Relaxed structures from a DFT study of the ligand transfer F* + ZrCl4 → Cl* + ZrFCl3, which hands Cl to a top Zn atom (originally bonded to 4 F and 1 O) on fluorinated wurtzite ZnO(10-10), with 11.9 F per nm²

They can include metastable forms and reference structures, such as a clean host or a free molecule. Learned potentials proposed many of the starting structures, and made any amorphous part.

A slab (Cl4F32O48Zn64Zr), relaxed in r2SCAN+rVV10 with the first 72 atoms held:
149
Lattice="12.232 0 0 -5.4269 10.9622 0 0 0 30" pbc="T T F"
F 7.604 2.604 6
F 3.189 5.344 6
F -1.225 8.085 6
F 6.592 10.825 6
F 5.708 0.108 6.566
F 1.293 2.848 6.566
F 9.11 5.589 6.566
F 4.696 8.329 6.566
Zn 0.763 1.065 7.164
Zn 8.58 3.806 7.164
Zn 4.166 6.546 7.164
Zn -0.249 9.287 7.164
Zn 6.806 1.475 7.353
Zn 2.391 4.216 7.353
Zn -2.023 6.957 7.353
Zn 5.794 9.697 7.353
O 2.419 0.333 7.753
O 10.237 3.073 7.753
O 5.822 5.814 7.753
O 1.407 8.554 7.753
F 8.484 0.379 7.923
F 4.069 3.119 7.923
F -0.345 5.86 7.923
F 7.472 8.6 7.923
O 11.643 0.29 8.563
Zn 10.093 1.431 8.645
O 7.228 3.031 8.563
Zn 5.678 4.171 8.645
O 2.813 5.771 8.563
Zn 1.264 6.912 8.645
O -1.601 8.512 8.563
Zn -3.151 9.652 8.645
Zn 3.641 1.34 8.679
Zn -0.774 4.081 8.679
Zn 7.043 6.822 8.679
Zn 2.629 9.562 8.679
F 5.519 0.695 8.988
F 1.105 3.436 8.988
F 8.922 6.176 8.988
F 4.507 8.917 8.988
Zn 12.2 0.006 10.413
Zn 7.785 2.747 10.413
Zn 3.371 5.487 10.413
Zn -1.044 8.228 10.413
O 9.46 1.704 10.505
O 5.045 4.444 10.505
O 0.63 7.185 10.505
O -3.784 9.925 10.505
O 3.331 1.725 10.573
O -1.083 4.466 10.573
O 6.734 7.206 10.573
O 2.319 9.947 10.573
Zn 6.114 0.017 10.766
Zn 1.699 2.757 10.766
Zn -2.716 5.498 10.766
Zn 5.102 8.238 10.766
Zn 9.171 0.023 11.44
Zn 10.832 2.724 11.447
Zn 4.756 2.763 11.44
Zn 0.342 5.504 11.44
Zn 6.417 5.465 11.447
Zn -4.073 8.244 11.44
Zn 2.002 8.205 11.447
Zn -2.412 10.946 11.447
O 0.27 1.677 11.48
O 6.446 1.766 11.519
O 8.087 4.417 11.48
O 2.031 4.507 11.519
O -2.384 7.247 11.519
O 3.673 7.158 11.48
O -0.742 9.898 11.48
O 5.433 9.988 11.519
O 2.469 0.275 13.325
O 8.654 0.37 13.316
Zn 0.78 1.286 13.31
O 4.224 3.102 13.307
O 10.294 3.05 13.304
O 5.898 5.774 13.345
O -0.189 5.853 13.284
Zn 4.22 6.804 13.342
O 7.639 8.618 13.311
Zn -0.195 9.535 13.339
Zn 6.987 1.417 13.381
Zn 8.631 4.104 13.35
Zn 2.579 4.19 13.388
Zn -1.816 6.94 13.393
O 1.493 8.511 13.37
Zn 5.949 9.612 13.371
Zn 3.93 1.343 14.025
O 1.098 3.071 14.089
Zn -0.549 4.155 14.113
Zn 7.346 6.846 14.058
Zn 2.888 9.612 14.135
O 5.573 0.306 14.25
O 8.999 5.848 14.209
O 11.606 0.351 14.307
O 7.299 3.075 14.324
O 4.524 8.549 14.279
Zn 9.939 1.44 14.393
Zn 5.597 4.077 14.411
O 2.886 5.858 14.377
Zn 1.162 6.807 14.417
O -1.544 8.612 14.394
Zn -3.252 9.593 14.434
F 6.824 7.528 15.836
F 3.256 1.627 15.855
Zn 1.48 2.576 15.885
F -1.363 4.342 15.901
F 2.451 10.447 15.924
Zn 5.924 0.011 16.124
Zn 9.244 5.514 16.14
O 0.324 6.781 16.109
Zn 4.921 8.101 16.097
Zn 6.749 10.913 16.101
Zn 7.914 2.95 16.227
O 4.897 4.271 16.172
Zn -0.874 8.216 16.217
O 9.545 1.858 16.271
Zn 3.419 5.497 16.263
O -3.823 9.931 16.263
F 1.805 4.359 16.48
F 6.228 1.844 16.735
F -2.583 7.316 16.843
F 5.138 9.94 16.85
O 7.811 4.67 16.952
O 0.579 1.484 17.098
O 4.464 6.786 17.331
O -0.341 9.757 17.308
Zn 9.132 0.336 17.464
Zn -1.13 2.481 17.509
Zn 4.674 2.945 17.549
Zn 6.193 5.533 17.564
Zn 0.454 5.615 17.603
Zn -4.084 8.474 17.573
Zn 2.223 0.381 17.699
F 2.118 8.532 17.741
F 3.564 1.616 18.343
F -0.463 4.07 18.302
F 7.075 7.175 18.391
F 2.225 5.692 18.487
F 10.463 1.087 18.678
F 5.378 4.23 18.804
Zn 3.336 7.233 18.792
F -3.439 9.82 18.84
Cl 7.478 0.412 18.99
Zr 0.61 9.251 18.987
Cl -0.572 7.096 19.247
Cl 2.592 8.271 20.583
Cl -0.566 10.276 20.738

A slab (Cl4F32O48Zn64Zr), relaxed in r2SCAN+rVV10 with the first 72 atoms held:
149
Lattice="12.232 0 0 -5.4269 10.9622 0 0 0 30" pbc="T T F"
F 7.604 2.604 6
F 3.189 5.344 6
F -1.225 8.085 6
F 6.592 10.825 6
F 5.708 0.108 6.566
F 1.293 2.848 6.566
F 9.11 5.589 6.566
F 4.696 8.329 6.566
Zn 0.763 1.065 7.164
Zn 8.58 3.806 7.164
Zn 4.166 6.546 7.164
Zn -0.249 9.287 7.164
Zn 6.806 1.475 7.353
Zn 2.391 4.216 7.353
Zn -2.023 6.957 7.353
Zn 5.794 9.697 7.353
O 2.419 0.333 7.753
O 10.237 3.073 7.753
O 5.822 5.814 7.753
O 1.407 8.554 7.753
F 8.484 0.379 7.923
F 4.069 3.119 7.923
F -0.345 5.86 7.923
F 7.472 8.6 7.923
O 11.643 0.29 8.563
Zn 10.093 1.431 8.645
O 7.228 3.031 8.563
Zn 5.678 4.171 8.645
O 2.813 5.771 8.563
Zn 1.264 6.912 8.645
O -1.601 8.512 8.563
Zn -3.151 9.652 8.645
Zn 3.641 1.34 8.679
Zn -0.774 4.081 8.679
Zn 7.043 6.822 8.679
Zn 2.629 9.562 8.679
F 5.519 0.695 8.988
F 1.105 3.436 8.988
F 8.922 6.176 8.988
F 4.507 8.917 8.988
Zn 12.2 0.006 10.413
Zn 7.785 2.747 10.413
Zn 3.371 5.487 10.413
Zn -1.044 8.228 10.413
O 9.46 1.704 10.505
O 5.045 4.444 10.505
O 0.63 7.185 10.505
O -3.784 9.925 10.505
O 3.331 1.725 10.573
O -1.083 4.466 10.573
O 6.734 7.206 10.573
O 2.319 9.947 10.573
Zn 6.114 0.017 10.766
Zn 1.699 2.757 10.766
Zn -2.716 5.498 10.766
Zn 5.102 8.238 10.766
Zn 9.171 0.023 11.44
Zn 10.832 2.724 11.447
Zn 4.756 2.763 11.44
Zn 0.342 5.504 11.44
Zn 6.417 5.465 11.447
Zn -4.073 8.244 11.44
Zn 2.002 8.205 11.447
Zn -2.412 10.946 11.447
O 0.27 1.677 11.48
O 6.446 1.766 11.519
O 8.087 4.417 11.48
O 2.031 4.507 11.519
O -2.384 7.247 11.519
O 3.673 7.158 11.48
O -0.742 9.898 11.48
O 5.433 9.988 11.519
O 2.475 0.259 13.337
O 8.665 0.389 13.323
Zn 0.79 1.309 13.344
O 10.34 3.012 13.325
O 4.252 3.112 13.333
Zn 8.692 4.056 13.338
O 5.809 5.749 13.274
O 1.481 8.509 13.349
O 7.622 8.644 13.306
Zn -0.177 9.579 13.338
Zn 7.024 1.473 13.392
Zn 2.555 4.135 13.365
O -0.182 5.824 13.36
Zn 4.157 6.824 13.361
Zn -1.808 6.907 13.359
Zn 5.934 9.663 13.389
Zn 7.27 6.855 13.847
Zn 3.902 1.346 14.034
O 8.916 5.874 14.116
Zn 2.901 9.605 14.085
O 5.59 0.374 14.194
O 1.176 3.024 14.18
Zn -0.497 4.093 14.232
O 4.539 8.552 14.246
O 2.808 5.807 14.338
O -1.556 8.587 14.301
O 11.669 0.345 14.358
O 7.328 3.138 14.41
Zn 5.613 4.113 14.373
Zn -3.259 9.575 14.439
Zn 9.988 1.392 14.45
Zn 1.126 6.851 14.461
F 6.565 6.987 15.67
F -1.817 4.195 15.79
F 3.307 1.773 15.887
F 2.292 10.225 15.885
F 0.623 4.762 16.047
Zn 9.099 5.636 15.999
Zn 5.899 0.086 16.102
Zn 1.483 2.866 16.121
Zn 4.941 8.192 16.144
Zn 0.159 0.056 16.187
O 5.085 4.452 16.236
Zn 3.378 5.495 16.16
Zn -0.93 8.499 16.153
O 9.347 1.65 16.293
Zn 7.906 2.947 16.312
O 0.647 7.398 16.302
O -3.772 9.813 16.313
F 5.268 10.006 16.741
F 6.239 1.894 16.842
F -2.421 7.259 16.825
O 0.315 1.735 17.008
O 3.741 7.103 17.068
O -0.789 10.113 17.062
O 7.911 4.777 17.215
Zn 4.483 2.938 17.303
F 2.674 3.996 17.283
Zn 6.104 5.764 17.302
Zn 9.06 0.091 17.504
Zn 10.829 2.307 17.509
Zn 0.092 5.904 17.509
Zn 2.113 7.963 17.618
Zn -2.402 10.934 17.622
Zn -4.032 8.502 17.815
F 6.449 7.649 17.946
F 2.602 9.682 18.337
F 3.734 1.621 18.419
F 8.248 2.643 18.656
Cl -1.298 4.387 18.7
F 10.266 0.918 18.754
F 1.175 6.715 18.83
F -3.403 9.939 18.928
Zr 8.241 4.492 19.309
Cl 5.744 4.67 19.425
Cl 8.785 6.894 19.606
Cl 8.643 3.904 21.54

A slab (Cl4F32O48Zn64Zr), relaxed in r2SCAN+rVV10 with the first 72 atoms held:
149
Lattice="12.232 0 0 -5.4269 10.9622 0 0 0 30" pbc="T T F"
F 7.604 2.604 6
F 3.189 5.344 6
F -1.225 8.085 6
F 6.592 10.825 6
F 5.708 0.108 6.566
F 1.293 2.848 6.566
F 9.11 5.589 6.566
F 4.696 8.329 6.566
Zn 0.763 1.065 7.164
Zn 8.58 3.806 7.164
Zn 4.166 6.546 7.164
Zn -0.249 9.287 7.164
Zn 6.806 1.475 7.353
Zn 2.391 4.216 7.353
Zn -2.023 6.957 7.353
Zn 5.794 9.697 7.353
O 2.419 0.333 7.753
O 10.237 3.073 7.753
O 5.822 5.814 7.753
O 1.407 8.554 7.753
F 8.484 0.379 7.923
F 4.069 3.119 7.923
F -0.345 5.86 7.923
F 7.472 8.6 7.923
O 11.643 0.29 8.563
Zn 10.093 1.431 8.645
O 7.228 3.031 8.563
Zn 5.678 4.171 8.645
O 2.813 5.771 8.563
Zn 1.264 6.912 8.645
O -1.601 8.512 8.563
Zn -3.151 9.652 8.645
Zn 3.641 1.34 8.679
Zn -0.774 4.081 8.679
Zn 7.043 6.822 8.679
Zn 2.629 9.562 8.679
F 5.519 0.695 8.988
F 1.105 3.436 8.988
F 8.922 6.176 8.988
F 4.507 8.917 8.988
Zn 12.2 0.006 10.413
Zn 7.785 2.747 10.413
Zn 3.371 5.487 10.413
Zn -1.044 8.228 10.413
O 9.46 1.704 10.505
O 5.045 4.444 10.505
O 0.63 7.185 10.505
O -3.784 9.925 10.505
O 3.331 1.725 10.573
O -1.083 4.466 10.573
O 6.734 7.206 10.573
O 2.319 9.947 10.573
Zn 6.114 0.017 10.766
Zn 1.699 2.757 10.766
Zn -2.716 5.498 10.766
Zn 5.102 8.238 10.766
Zn 9.171 0.023 11.44
Zn 10.832 2.724 11.447
Zn 4.756 2.763 11.44
Zn 0.342 5.504 11.44
Zn 6.417 5.465 11.447
Zn -4.073 8.244 11.44
Zn 2.002 8.205 11.447
Zn -2.412 10.946 11.447
O 0.27 1.677 11.48
O 6.446 1.766 11.519
O 8.087 4.417 11.48
O 2.031 4.507 11.519
O -2.384 7.247 11.519
O 3.673 7.158 11.48
O -0.742 9.898 11.48
O 5.433 9.988 11.519
O 2.485 0.315 13.336
O 8.612 0.36 13.265
Zn 0.807 1.339 13.35
O 4.236 3.123 13.33
Zn 8.649 4.079 13.338
O -0.183 5.849 13.317
O 5.887 5.765 13.33
Zn 4.202 6.796 13.333
O 1.455 8.502 13.299
O 7.647 8.583 13.34
Zn -0.189 9.582 13.335
Zn 6.993 1.455 13.383
O 10.301 2.997 13.369
Zn 2.553 4.14 13.376
Zn -1.842 6.915 13.387
Zn 5.989 9.653 13.388
Zn 7.378 6.806 14.038
Zn 3.922 1.362 14.106
Zn -0.525 4.113 14.085
O 4.522 8.571 14.137
Zn 2.863 9.609 14.06
O 5.583 0.36 14.203
O 1.125 3.083 14.261
O 7.262 3.148 14.332
O 2.821 5.818 14.331
O 9.019 5.776 14.282
O -1.564 8.607 14.281
O 11.69 0.371 14.363
Zn 9.958 1.291 14.408
Zn 5.558 4.12 14.415
Zn 1.139 6.884 14.4
Zn -3.252 9.614 14.438
F 6.518 7.077 15.807
F 3.293 2.01 15.882
F -0.942 4.736 15.949
F 2.05 9.69 15.851
O 8.982 1.176 16.044
Zn 4.769 8.161 15.999
Zn 1.418 2.738 16.135
Zn 7.981 2.755 16.117
Zn 0.525 10.935 16.099
Zn 3.372 5.523 16.183
Zn 9.461 5.535 16.208
O 0.589 7.272 16.231
Zn -0.948 8.441 16.162
O -3.837 10.027 16.242
Zn -0.006 0.171 16.263
O 5.01 4.455 16.324
F -2.77 7.5 16.482
F 6.222 1.832 16.693
F 5.358 9.848 16.695
F 1.747 4.543 16.921
O -0.88 10.118 16.988
O 8.066 4.498 17.06
O 3.737 7.115 17.094
O 0.541 1.652 17.344
Zn 6.336 5.572 17.289
Zn 4.829 2.945 17.547
Zn 0.194 5.81 17.482
Zn 2.081 8.006 17.534
Zn -4.139 8.588 17.549
Zn 2.951 0.027 17.567
Zn 9.133 0.148 17.638
F 10.014 3.032 17.752
F 7.116 7.1 18.227
F 2.649 9.662 18.317
F 3.676 1.724 18.378
Cl -1.793 5.875 18.617
Zn -0.671 2.041 18.726
F 6.271 3.987 18.712
F 10.677 0.337 18.767
F 1.305 6.708 18.768
F -3.376 9.794 18.831
Zr 8.563 3.848 19.004
Cl 7.808 1.559 19.319
Cl -1.491 3.108 20.487
Cl 8.041 5.176 20.864

A slab (Cl4F32O48Zn64Zr), relaxed in r2SCAN+rVV10 with the first 72 atoms held:
149
Lattice="12.232 0 0 -5.4269 10.9622 0 0 0 30" pbc="T T F"
F 7.604 2.604 6
F 3.189 5.344 6
F -1.225 8.085 6
F 6.592 10.825 6
F 5.708 0.108 6.566
F 1.293 2.848 6.566
F 9.11 5.589 6.566
F 4.696 8.329 6.566
Zn 0.763 1.065 7.164
Zn 8.58 3.806 7.164
Zn 4.166 6.546 7.164
Zn -0.249 9.287 7.164
Zn 6.806 1.475 7.353
Zn 2.391 4.216 7.353
Zn -2.023 6.957 7.353
Zn 5.794 9.697 7.353
O 2.419 0.333 7.753
O 10.237 3.073 7.753
O 5.822 5.814 7.753
O 1.407 8.554 7.753
F 8.484 0.379 7.923
F 4.069 3.119 7.923
F -0.345 5.86 7.923
F 7.472 8.6 7.923
O 11.643 0.29 8.563
Zn 10.093 1.431 8.645
O 7.228 3.031 8.563
Zn 5.678 4.171 8.645
O 2.813 5.771 8.563
Zn 1.264 6.912 8.645
O -1.601 8.512 8.563
Zn -3.151 9.652 8.645
Zn 3.641 1.34 8.679
Zn -0.774 4.081 8.679
Zn 7.043 6.822 8.679
Zn 2.629 9.562 8.679
F 5.519 0.695 8.988
F 1.105 3.436 8.988
F 8.922 6.176 8.988
F 4.507 8.917 8.988
Zn 12.2 0.006 10.413
Zn 7.785 2.747 10.413
Zn 3.371 5.487 10.413
Zn -1.044 8.228 10.413
O 9.46 1.704 10.505
O 5.045 4.444 10.505
O 0.63 7.185 10.505
O -3.784 9.925 10.505
O 3.331 1.725 10.573
O -1.083 4.466 10.573
O 6.734 7.206 10.573
O 2.319 9.947 10.573
Zn 6.114 0.017 10.766
Zn 1.699 2.757 10.766
Zn -2.716 5.498 10.766
Zn 5.102 8.238 10.766
Zn 9.171 0.023 11.44
Zn 10.832 2.724 11.447
Zn 4.756 2.763 11.44
Zn 0.342 5.504 11.44
Zn 6.417 5.465 11.447
Zn -4.073 8.244 11.44
Zn 2.002 8.205 11.447
Zn -2.412 10.946 11.447
O 0.27 1.677 11.48
O 6.446 1.766 11.519
O 8.087 4.417 11.48
O 2.031 4.507 11.519
O -2.384 7.247 11.519
O 3.673 7.158 11.48
O -0.742 9.898 11.48
O 5.433 9.988 11.519
O 2.471 0.271 13.337
O 8.696 0.348 13.33
Zn 0.818 1.341 13.331
O 10.293 3.024 13.32
O 4.212 3.112 13.287
O -0.197 5.846 13.303
O 5.897 5.775 13.349
Zn 4.231 6.834 13.335
O 7.636 8.624 13.32
Zn 7.024 1.364 13.352
Zn 8.649 4.102 13.354
Zn 2.563 4.165 13.358
Zn -1.85 6.918 13.393
O 1.48 8.518 13.363
Zn -0.22 9.547 13.356
Zn 5.948 9.647 13.404
Zn 3.905 1.355 14.023
Zn -0.53 4.118 14.077
Zn 7.33 6.873 14.076
Zn 2.919 9.575 14.122
O 5.557 0.356 14.189
O 1.141 3.11 14.195
O 8.966 5.836 14.241
O 11.676 0.391 14.291
O 7.305 3.037 14.283
Zn 5.632 4.04 14.3
O 2.839 5.853 14.303
O 4.544 8.513 14.302
Zn 9.985 1.398 14.436
Zn 1.123 6.845 14.416
O -1.556 8.57 14.366
Zn -3.247 9.579 14.475
F 3.273 1.834 15.85
F 2.288 10.44 15.837
F -1.386 4.341 15.861
F 6.841 7.515 15.901
Zn 3.594 5.461 15.998
Zn 5.813 0.029 16.093
Zn 1.493 2.709 16.059
O 5.037 4.176 16.132
Zn 0.087 0.112 16.156
Zn 7.777 2.91 16.186
Zn 9.221 5.559 16.191
O 0.439 6.907 16.196
Zn 4.961 8.257 16.236
O 9.393 1.82 16.321
Zn -0.875 8.265 16.262
O -3.822 9.936 16.312
F 5.038 10.203 16.326
F 2.07 4.426 16.872
F -2.569 7.31 16.906
F 6.298 1.747 17.005
O 0.203 1.793 16.994
O 7.847 4.589 16.977
O -0.8 9.968 17.03
O 4.516 6.688 17.158
Zn 9.025 0.208 17.349
Zn 10.844 2.748 17.332
Zn 6.239 5.527 17.354
Zn 4.569 2.885 17.451
Zn 0.617 5.752 17.646
Zn -2.423 10.744 17.623
Zn 7.996 8.447 17.669
F 3.578 1.553 18.332
F 6.043 9.204 18.34
F 7.221 6.873 18.434
Cl 2.88 9.318 18.463
Cl -0.957 4.538 18.734
F 4.782 4.504 18.777
Zn 3.831 6.255 18.906
F -3.287 9.599 18.904
F 1.957 6.141 19.003
Cl 10.22 0.993 19.299
Zr 5.052 9.472 20.133
F 4.696 7.475 20.155
F 6.672 9.641 21.056
Cl 3.553 9.916 21.898

A slab (Cl4F32O48Zn64Zr), relaxed in r2SCAN+rVV10 with the first 72 atoms held:
149
Lattice="12.232 0 0 -5.4269 10.9622 0 0 0 30" pbc="T T F"
F 7.604 2.604 6
F 3.189 5.344 6
F -1.225 8.085 6
F 6.592 10.825 6
F 5.708 0.108 6.566
F 1.293 2.848 6.566
F 9.11 5.589 6.566
F 4.696 8.329 6.566
Zn 0.763 1.065 7.164
Zn 8.58 3.806 7.164
Zn 4.166 6.546 7.164
Zn -0.249 9.287 7.164
Zn 6.806 1.475 7.353
Zn 2.391 4.216 7.353
Zn -2.023 6.957 7.353
Zn 5.794 9.697 7.353
O 2.419 0.333 7.753
O 10.237 3.073 7.753
O 5.822 5.814 7.753
O 1.407 8.554 7.753
F 8.484 0.379 7.923
F 4.069 3.119 7.923
F -0.345 5.86 7.923
F 7.472 8.6 7.923
O 11.643 0.29 8.563
Zn 10.093 1.431 8.645
O 7.228 3.031 8.563
Zn 5.678 4.171 8.645
O 2.813 5.771 8.563
Zn 1.264 6.912 8.645
O -1.601 8.512 8.563
Zn -3.151 9.652 8.645
Zn 3.641 1.34 8.679
Zn -0.774 4.081 8.679
Zn 7.043 6.822 8.679
Zn 2.629 9.562 8.679
F 5.519 0.695 8.988
F 1.105 3.436 8.988
F 8.922 6.176 8.988
F 4.507 8.917 8.988
Zn 12.2 0.006 10.413
Zn 7.785 2.747 10.413
Zn 3.371 5.487 10.413
Zn -1.044 8.228 10.413
O 9.46 1.704 10.505
O 5.045 4.444 10.505
O 0.63 7.185 10.505
O -3.784 9.925 10.505
O 3.331 1.725 10.573
O -1.083 4.466 10.573
O 6.734 7.206 10.573
O 2.319 9.947 10.573
Zn 6.114 0.017 10.766
Zn 1.699 2.757 10.766
Zn -2.716 5.498 10.766
Zn 5.102 8.238 10.766
Zn 9.171 0.023 11.44
Zn 10.832 2.724 11.447
Zn 4.756 2.763 11.44
Zn 0.342 5.504 11.44
Zn 6.417 5.465 11.447
Zn -4.073 8.244 11.44
Zn 2.002 8.205 11.447
Zn -2.412 10.946 11.447
O 0.27 1.677 11.48
O 6.446 1.766 11.519
O 8.087 4.417 11.48
O 2.031 4.507 11.519
O -2.384 7.247 11.519
O 3.673 7.158 11.48
O -0.742 9.898 11.48
O 5.433 9.988 11.519
O 2.488 0.289 13.335
O 8.678 0.35 13.347
Zn 0.827 1.348 13.335
O 10.291 3.026 13.32
O 4.225 3.096 13.295
Zn 8.643 4.1 13.346
O -0.209 5.833 13.292
O 5.885 5.776 13.337
Zn 4.214 6.817 13.341
O 7.634 8.634 13.309
Zn 7.014 1.401 13.366
Zn 2.58 4.157 13.365
Zn -1.847 6.914 13.385
O 1.473 8.504 13.356
Zn -0.217 9.547 13.353
Zn 5.949 9.652 13.402
Zn 7.316 6.874 14.044
Zn 3.947 1.34 14.055
Zn -0.527 4.112 14.083
Zn 2.899 9.571 14.105
O 5.601 0.325 14.216
O 1.143 3.113 14.209
O 8.957 5.844 14.219
O 11.671 0.395 14.293
O 7.303 3.071 14.302
Zn 5.61 4.064 14.348
O 2.835 5.846 14.33
O 4.535 8.525 14.286
O -1.566 8.57 14.346
Zn 9.983 1.403 14.427
Zn 1.12 6.825 14.394
Zn -3.243 9.591 14.441
F 3.249 1.796 15.849
F 6.819 7.54 15.843
F -1.411 4.349 15.863
F 2.354 10.188 15.964
Zn 0.12 0.136 16.143
Zn 1.513 2.712 16.078
O 4.954 4.236 16.135
Zn 3.495 5.471 16.096
Zn 9.163 5.552 16.149
Zn 0.465 10.944 16.128
Zn 7.789 2.975 16.218
O 0.387 6.87 16.152
Zn 4.942 8.199 16.175
Zn -0.875 8.262 16.225
O 9.384 1.814 16.313
O -3.792 9.947 16.289
F 5.213 10.123 16.507
F 6.241 1.805 16.787
F 1.964 4.444 16.932
F -2.567 7.278 16.913
O 0.207 1.799 17.009
O 7.789 4.664 17.009
O -0.783 9.944 17.009
Zn 8.971 0.206 17.341
Zn 10.835 2.728 17.291
O 4.36 6.749 17.251
Zn 4.632 2.901 17.509
Zn 6.13 5.5 17.543
Zn 0.446 5.709 17.609
Zn -4.143 8.443 17.567
Zn -2.381 10.767 17.605
F 3.583 1.545 18.32
F 3.888 9.204 18.297
F 6.93 7.175 18.351
F 5.188 4.268 18.773
Cl -1.031 4.452 18.763
Zn 3.378 7.283 18.779
F -3.225 9.552 18.85
F 10.298 0.62 18.939
F 1.682 6.487 18.893
Cl 7.418 0.221 19.056
Zr 4.187 10.153 20.233
F 3.454 8.255 20.495
Cl 6.387 9.472 20.621
Cl 8.979 0.213 22.23

A slab (ClF31O48Zn64), relaxed in r2SCAN+rVV10 with the first 72 atoms held:
144
Lattice="12.232 0 0 -5.4269 10.9622 0 0 0 30" pbc="T T F"
F 7.604 2.604 6
F 3.189 5.344 6
F -1.225 8.085 6
F 6.592 10.825 6
F 5.708 0.108 6.566
F 1.293 2.848 6.566
F 9.11 5.589 6.566
F 4.696 8.329 6.566
Zn 0.763 1.065 7.164
Zn 8.58 3.806 7.164
Zn 4.166 6.546 7.164
Zn -0.249 9.287 7.164
Zn 6.806 1.475 7.353
Zn 2.391 4.216 7.353
Zn -2.023 6.957 7.353
Zn 5.794 9.697 7.353
O 2.419 0.333 7.753
O 10.237 3.073 7.753
O 5.822 5.814 7.753
O 1.407 8.554 7.753
F 8.484 0.379 7.923
F 4.069 3.119 7.923
F -0.345 5.86 7.923
F 7.472 8.6 7.923
O 11.643 0.29 8.563
Zn 10.093 1.431 8.645
O 7.228 3.031 8.563
Zn 5.678 4.171 8.645
O 2.813 5.771 8.563
Zn 1.264 6.912 8.645
O -1.601 8.512 8.563
Zn -3.151 9.652 8.645
Zn 3.641 1.34 8.679
Zn -0.774 4.081 8.679
Zn 7.043 6.822 8.679
Zn 2.629 9.562 8.679
F 5.519 0.695 8.988
F 1.105 3.436 8.988
F 8.922 6.176 8.988
F 4.507 8.917 8.988
Zn 12.2 0.006 10.413
Zn 7.785 2.747 10.413
Zn 3.371 5.487 10.413
Zn -1.044 8.228 10.413
O 9.46 1.704 10.505
O 5.045 4.444 10.505
O 0.63 7.185 10.505
O -3.784 9.925 10.505
O 3.331 1.725 10.573
O -1.083 4.466 10.573
O 6.734 7.206 10.573
O 2.319 9.947 10.573
Zn 6.114 0.017 10.766
Zn 1.699 2.757 10.766
Zn -2.716 5.498 10.766
Zn 5.102 8.238 10.766
Zn 9.171 0.023 11.44
Zn 10.832 2.724 11.447
Zn 4.756 2.763 11.44
Zn 0.342 5.504 11.44
Zn 6.417 5.465 11.447
Zn -4.073 8.244 11.44
Zn 2.002 8.205 11.447
Zn -2.412 10.946 11.447
O 0.27 1.677 11.48
O 6.446 1.766 11.519
O 8.087 4.417 11.48
O 2.031 4.507 11.519
O -2.384 7.247 11.519
O 3.673 7.158 11.48
O -0.742 9.898 11.48
O 5.433 9.988 11.519
O 2.438 0.28 13.307
O 10.295 3.032 13.312
O 4.175 3.144 13.268
Zn 8.649 4.114 13.349
O 5.886 5.773 13.325
O -0.189 5.86 13.292
Zn 4.221 6.826 13.343
O 1.503 8.518 13.349
O 7.666 8.634 13.318
Zn -0.19 9.54 13.34
O 8.674 0.328 13.389
Zn 0.761 1.305 13.355
Zn 7.022 1.385 13.353
Zn 2.518 4.187 13.382
Zn -1.838 6.942 13.401
Zn 5.969 9.631 13.402
Zn 3.834 1.4 13.972
Zn 7.321 6.871 14.028
O 5.504 0.402 14.138
Zn -0.53 4.142 14.069
O 1.11 3.084 14.201
O 7.253 3.085 14.25
O 8.972 5.848 14.224
Zn 2.965 9.519 14.167
Zn 5.556 4.079 14.301
O 2.845 5.853 14.346
O 4.608 8.487 14.308
O 11.663 0.331 14.389
Zn 10.027 1.407 14.409
Zn 1.128 6.861 14.417
O -1.513 8.588 14.386
Zn -3.217 9.597 14.47
F 3.269 1.805 15.839
F -1.403 4.457 15.829
F 6.904 7.36 15.87
F 1.923 10.002 15.883
Zn 5.531 0.03 15.988
Zn 1.457 2.613 16.057
Zn 7.68 3.149 16.133
Zn 3.594 5.562 16.085
O 9.346 2.033 16.225
O 5.041 4.198 16.155
Zn 9.156 5.667 16.184
O 0.399 6.874 16.17
Zn 0.034 0.004 16.298
Zn -0.853 8.279 16.311
Zn 5.091 8.339 16.265
O -3.682 10.04 16.277
F 4.385 10.251 16.269
Zn 8.417 0.46 16.732
F 6.677 1.466 16.926
F 2.14 4.303 16.858
O 0.101 1.771 16.985
F -2.562 7.365 16.952
O 7.839 4.707 17.082
Zn -1.402 2.88 17.183
O 4.498 6.798 17.202
O -0.772 9.949 17.174
Zn 6.219 5.655 17.475
F 6.253 9.436 17.477
Zn 4.338 3.143 17.553
Zn 0.648 5.721 17.613
Zn -2.407 10.8 17.648
Zn -4.179 8.533 17.699
F 3.594 1.638 18.337
F 7.174 7.04 18.493
Cl -0.914 4.496 18.724
F 4.816 4.628 18.778
F 2.051 6.206 18.772
F -3.315 9.728 18.948
Zn 3.94 6.605 19.064
F 4.325 7.495 20.534
